Crystal; Symmetry; Case; Functional; Remark; Result; experiment
AgAl5; C2/m; -; TPSS; -; density of states within about 0.4 eV of the Fermi energy 0.354 states/eV per atom; -
Co2ZrSi2; #139; -; PW91; -; density of states within about 0.2 eV of the Fermi energy 0.503 states/eV per atom; -
chalcopyrite AgInSe2; I-42d; (110) surface, 8.8 Å film; GGA-PBE; -; E_vac − E_VBM 5.61 eV; -
A-type Lu2O3; -; -; PBE+D3(BJ); doubtful: it includes the strain energy of another functional's geometry; enthalpy of formation -3.56 eV atom⁻¹; Lu2O3 (Ia-3): formation enthalpy -1878.2 kJ/mol (298.15 K)
PtPdSi2; Pmc21; -; DFT-LDA; without LO-TO splitting; highest optical phonon frequency at Γ 401 cm-1; -
Sn3Se4S2; -; sheet; r2SCAN+D3(BJ); -; E_vac − E_VBM 6.54 eV; -
Al4PAs2Sb; #6; -; GGA-PBEsol; -; "cell length a 6.657 Å; unit cell dimension b 4.053 Å; c 7.029 Å; β angle of the conventional unit cell 90.03 deg"; -
In3As2Sb(100); #119; 8.8 Å film; SCAN; -; computed band gap 0.76 eV; -
Cr3S4-type Co3Se4(001); -; 15.8 Å film; HSE; -; largest on-site spin moment 2.109 μ_B; -
LiRhAl2; #139; neutral Rh vacancy defect (VRh), under +2% of biaxial strain in the (001) plane, 32-atom cell; GGA-PBEsol; -; "mean outward displacement of first-shell atoms from the defect site 0.046 Å; maximum host-atom displacement 0.061 Å"; -
SrAl4; #139; -; r2SCAN+D3(BJ); -; density of states within about 0.4 eV of the Fermi energy 0.253 states/eV per atom; -
BaAg2TiSe4; I222; (001) surface, 12.6 Å film; DFT-LDA; -; E_vac − E_VBM 5.29 eV; -
Ti3Al3Si2C4; #156; neutral Si vacancy defect (VSi) (site 2 of 2), 48-atom cell, from the pure elements; GGA-PBE; doubtful: it includes the strain energy of another functional's geometry; ΔE_f 0.68 eV; -
AlTaO4(100); #12; 17.4 Å film; DFT-LDA; -; electron affinity 4.30 eV; -
LaB4C2; Amm2; neutral B vacancy (8-fold site), 28-atom cell; GGA-PBE; -; maximum host-atom displacement 0.154 Å; -
InGaAl2Sb4; #121; -; TPSS; -; "orientationally averaged effective hole mass (harmonic average) 0.099 m0; excess enthalpy over a mechanical mixture of P-4m2 InAlSb2 and P-4m2 GaAlSb2 -0.761 meV atom⁻¹"; -
WMoP2As2; Cm; neutral As-on-W antisite, 36-atom cell; GGA-PBEsol; -; density of states within about 0.4 eV of the Fermi energy 0.271 states/eV per atom; -
HfSiC2; R3m; (11-20) surface, 9.9 Å film; GGA-PBE; -; electron affinity 2.93 eV; -
AlIn3PAs3; #6; -; GGA-PBEsol; -; "average distance d_avg from In to the 4 nearest atoms 2.602 Å; average distance d_avg from Al to the 4 nearest atoms 2.465 Å"; -
TaNbN2(10-10); #164; 7.5 Å film; GGA-PBE; -; density of states within about 0.2 eV of the Fermi energy 0.456 states/eV per atom; -
MgRuN2; R3m; (11-20) surface, 8.2 Å film; r2SCAN+rVV10; doubtful: it includes the strain energy of another functional's geometry; surface energy 0.83 J/m^2; -
NiZnS4(010); #14; 11.4 Å film; r²SCAN; -; computed band gap 0.00 eV; -
SnSiO4; #4; -; GGA-PBE; doubtful; orientationally averaged effective hole mass (harmonic average) 4.828 m0; -
PtS; -; (101) film, about 9 Å thick; HSE06@PBE; -; computed band gap 1.22 eV; -
K4CdP2; R-3m; -; GGA-PBEsol; -; "Voigt–Reuss–Hill shear modulus 8.73 GPa; VRH Young's modulus 22.46 GPa; elastic tensor component C11 31.28 GPa; elastic tensor component C12 10.47 GPa; elastic tensor component C13 8.24 GPa; elastic tensor component C33 42.63 GPa"; -
AgBiAsI(11-20); #156; 8.5 Å film; GGA-PBE; -; "avg. NN distance r_NN 2.745 Å; film thickness measured between the outermost atomic centers 7.812 Å; smallest interatomic separation 2.578 Å"; -
rutile VO2; P42/mnm; F substituting for O, 6.25% F; GGA-PBEsol; -; "cell length a 4.544 Å; c 2.832 Å; mean dopant-site bond length (CN = 3) 2.104 Å; volumetric strain based on volume per atom 1.371 %"; -
TaTe2; -; sheet; GGA-PBE; doubtful; density of states within about 0.4 eV of the Fermi energy 0.560 states/eV per atom; -
MoWSi4(100); #65; 6.8 Å film; r²SCAN; doubtful: it includes the strain energy of another functional's geometry; surface energy 2.33 J/m^2; -
Sr2ScVO6; #87; -; GGA-PBEsol; -; "cell length a 5.525 Å; c 7.908 Å; calculated density 5.051 g cm⁻³; avg. NN distance r_NN 2.040 Å; average distance d_avg from Sr to the 12 nearest atoms 2.780 Å"; -
Ga3Al3P4As2; #25; neutral As antisite on the Al site (AsAl) (site 1 of 3), 24-atom cell, from the pure elements; GGA-PBE; -; ΔE_f 2.52 eV; -
VMoWNbO8; Pmmm; -; GGA-PBEsol; doubtful; density of states within about 0.4 eV of the Fermi energy 0.542 states/eV per atom; -